{"compound": "δ-Pd2Al3", "space_group": "P-3m1", "system": "+2.25% shear strain between [0001] and [11-20]", "method": "MACE-MPA-0 (machine-learned potential)", "strain energy E_s [meV atom⁻¹]": 1.522, "shear stress [GPa]": 1.337}
{"compound": "HfMnC", "space_group": "P-62m", "system": "-2.4% biaxial strain in the (0001) plane, other dimensions held", "method": "PET-OMat-S (machine-learned potential)", "strain energy E_s [meV atom⁻¹]": 25.83, "average in-plane normal stress (+ tensile, − compressive) [GPa]": -16.01}
{"compound": "L12 VCo₃", "system": "+0.8% biaxial strain parallel to (001)", "method": "PET-OMat-S (machine-learned potential)", "strain energy E_s [meV atom⁻¹]": 1.366, "average in-plane normal stress (+ tensile, − compressive) [GPa]": 2.472}
{"compound": "tetragonal CaScSb₂", "space_group": "I4/mmm", "system": "+2.4% biaxial strain parallel to (001)", "method": "PET-OMat-S (machine-learned potential)", "strain energy E_s [meV atom⁻¹]": 8.442, "average in-plane normal stress (+ tensile, − compressive) [GPa]": 1.875}
{"compound": "γ-MoC", "system": "uniaxial strain ε = +1% along [11̄00]", "method": "MACE-MPA-0 (machine-learned potential)", "strain energy E_s [meV atom⁻¹]": 1.294, "uniaxial normal stress (compression negative) [GPa]": 4.018}
{"compound": "orthorhombic Zr₂TiCo₂Si₃", "space_group": "Cmc2₁", "system": "-1% biaxial strain parallel to (001)", "method": "PET-MAD-S 1.6 (machine-learned potential)", "strain energy E_s [meV atom⁻¹]": 2.848, "average in-plane normal stress (+ tensile, − compressive) [GPa]": -3.120}
{"compound": "cubic Hg₄STe₃", "space_group": "P4̄3m", "system": "-0.75% biaxial strain parallel to (001)", "method": "GAM", "strain energy E_s [meV atom⁻¹]": 0.473, "average in-plane normal stress (+ tensile, − compressive) [GPa]": -0.234}
{"compound": "tetragonal Sc₅CoGa₄", "space_group": "P4/mmm", "system": "-1% biaxial strain parallel to (001)", "method": "PBEsol", "remark": "doubtful", "strain energy E_s [meV atom⁻¹]": 0.818}
{"compound": "monoclinic Pd₈Sn₃", "space_group": "C2/m", "system": "uniaxial strain ε = +1.5% along [100]", "method": "PET-OMAD-S (machine-learned potential)", "strain energy E_s [meV atom⁻¹]": 0.732, "uniaxial normal stress (compression negative) [GPa]": 0.979}
{"compound": "monoclinic Mn₁₆SnGe", "space_group": "C2/m", "system": "uniaxial strain ε = +2.4% along [010]", "method": "PBEsol", "strain energy E_s [meV atom⁻¹]": 4.828, "uniaxial normal stress (compression negative) [GPa]": 5.697}
{"compound": "tetragonal In₂CS", "space_group": "I4̄2d", "system": "+4.5% uniaxial deformation along [110], cell otherwise fixed", "method": "MACE-MPA-0 (machine-learned potential)", "strain energy E_s [meV atom⁻¹]": 11.16, "uniaxial normal stress (compression negative) [GPa]": 3.591}
{"compound": "tetragonal Pb₄MnSe₂Te₃", "space_group": "I4mm", "system": "+2.4% biaxial strain parallel to (001)", "method": "MACE-MPA-0 (machine-learned potential)", "remark": "not the ground state", "strain energy E_s [meV atom⁻¹]": 10.36, "average in-plane normal stress (+ tensile, − compressive) [GPa]": 2.078}
{"compound": "hexagonal Cd₄Pd₂GaAl", "space_group": "P6̄m2", "system": "-1.2% biaxial strain parallel to (0001)", "method": "r2SCAN-L", "remark": "doubtful", "strain energy E_s [meV atom⁻¹]": 3.654}
{"compound": "tetragonal BaLa₂Nb₂O₉", "space_group": "I4/mmm", "system": "uniaxial strain ε = +0.5% along [100]", "method": "r2SCAN", "strain energy E_s [meV atom⁻¹]": 0.259, "uniaxial normal stress (compression negative) [GPa]": 1.295}
{"compound": "In4AlAs5", "space_group": "Cm", "system": "+0.75% biaxial strain in the (100) plane", "method": "r2SCAN", "strain energy E_s [meV atom⁻¹]": 1.091, "average in-plane normal stress (+ tensile, − compressive) [GPa]": 0.867}
{"compound": "orthorhombic Sn₄Se₃Te", "space_group": "Cmmm", "system": "-2.4% biaxial strain parallel to (010)", "method": "mBEEF", "strain energy E_s [meV atom⁻¹]": 14.74, "average in-plane normal stress (+ tensile, − compressive) [GPa]": -3.470}
{"compound": "monoclinic SnSi₅N₈", "space_group": "Pm", "system": "+4.5% [010]/[001] shear strain", "method": "PET-OMat-S (machine-learned potential)", "strain energy E_s [meV atom⁻¹]": 6.500, "shear stress [GPa]": 3.938}
{"compound": "orthorhombic Mg₃MnO₄", "space_group": "Pmmm", "system": "-1.6% biaxial strain parallel to (010)", "method": "rigid-ion Morse (force field)", "strain energy E_s [meV atom⁻¹]": 5.225, "average in-plane normal stress (+ tensile, − compressive) [GPa]": -5.509}
{"compound": "Li2RhGa", "space_group": "F-43m", "system": "+2.4% biaxial strain in the (001) plane", "method": "MACE-MPA-0 (machine-learned potential)", "strain energy E_s [meV atom⁻¹]": 4.533, "average in-plane normal stress (+ tensile, − compressive) [GPa]": 2.268}
{"compound": "hexagonal Ba₂TlPCl₂", "space_group": "P6̄m2", "system": "uniaxial strain ε = -1.5% along [11̄00]", "method": "rev-vdW-DF2", "strain energy E_s [meV atom⁻¹]": 0.759, "uniaxial normal stress (compression negative) [GPa]": -0.455}
{"compound": "tetragonal HfO₂", "space_group": "P4₂/nmc", "system": "+4.5% [001]/[110] shear strain", "method": "PBEsol", "strain energy E_s [meV atom⁻¹]": 2.442, "shear stress [GPa]": 1.661}
{"compound": "orthorhombic TiTaPt₂AlCu₃", "space_group": "Pmm2", "system": "-3% biaxial (001) strain at constant perpendicular cell length", "method": "EAM (force field)", "remark": "doubtful: it relaxed to a cell whose proportions differ from the given one's by over 8%", "strain energy E_s [meV atom⁻¹]": 29.59, "average in-plane normal stress (+ tensile, − compressive) [GPa]": -11.97}
{"compound": "NiTi", "space_group": "P-3", "system": "+2.25% shear strain between [0001] and [1-100]", "method": "PET-OMAD-S (machine-learned potential)", "strain energy E_s [meV atom⁻¹]": 0.662, "shear stress [GPa]": 0.723}
{"compound": "cubic Mg₄SiGeO₈", "space_group": "F4̄3m", "system": "+0.75% biaxial strain parallel to (001)", "method": "PBEsol", "strain energy E_s [meV atom⁻¹]": 0.963, "average in-plane normal stress (+ tensile, − compressive) [GPa]": 2.379}